First-principles data

| Compound | Space group | Method | Result |
|---|---|---|---|
| Mn2Pd4InSb | P4/mmm | r2SCAN | density 9.78 g/cm³; energy above competing phases 22 meV/atom; cohesive energy 3.98 eV/atom; states at Fermi level 0.38 per eV per atom |
| trigonal Br3IZr2 | P3m1 | r2SCAN+rVV10 | density 5.77 g/cm³; energy above competing phases 28 meV/atom; cohesive energy 4.35 eV/atom |
| Y2SnSe5 | P21/m | r2SCAN+rVV10 | density 5.79 g/cm³; energy above competing phases 113 meV/atom; cohesive energy 4.63 eV/atom; states at Fermi level 0.38 per eV per atom |
| monoclinic La2Si3SnZr3 | P21 | r2SCAN | largest atomic moment 0.24 μB; magnetisation 0.04 T; size of the spin polarisation at Fermi level 4 %; lead of parallel spins over the best other order 5 meV per magnetic atom |
| orthorhombic MgPtSi | Pnma | r2SCAN | lowest plasma frequency of any direction 3.03 eV; highest plasma frequency of any direction 5.87 eV; root-mean-square Fermi velocity 7.15 10⁵ m/s; resistivity times mean free path 16.7 10⁻¹⁶ Ω m²; resistivity times mean free path, along the best axis 11.5 10⁻¹⁶ Ω m²; resistivity times mean free path, along the worst axis 34.7 10⁻¹⁶ Ω m² |
| monoclinic CdFr2Po4Zr | C2 | r2SCAN+rVV10 | calculated least direct gap 1.91 eV |
| orthorhombic Pd2Se3 | Pmmn | r2SCAN+rVV10 | volume 23.4 Å³/atom |
| orthorhombic Na3O4V | Pmn21 | r2SCAN | volume 14.6 Å³/atom |
| cubic Lu2O4Ra | Fd-3m | r2SCAN+rVV10 | net magnetic moment 0.00 μB/atom |
| rhombohedral Al2Co15Y2 | R-3m | r2SCAN | volume 12.9 Å³/atom |
| rhombohedral InMnO3 | R3 | r2SCAN+U | formation energy -1.89 eV/atom |
| KLiF2 | P4/mmm | r2SCAN | net magnetic moment 0.00 μB/atom |
| cubic CsHg3Pt | Pm-3m | r2SCAN+rVV10 | density 10.23 g/cm³; energy above competing phases -60 meV/atom; cohesive energy 2.15 eV/atom; states at Fermi level 0.32 per eV per atom |
| LuAuBe4 | F-43m | r2SCAN | density 9.02 g/cm³; energy above competing phases 368 meV/atom; cohesive energy 3.86 eV/atom; states at Fermi level 0.40 per eV per atom |
| tetragonal H4K2PtRb2 | I4/mmm | r2SCAN+rVV10 | net magnetic moment 0.00 μB/atom |
| orthorhombic CuN3Si2 | Imm2 | r2SCAN | volume 9.7 Å³/atom |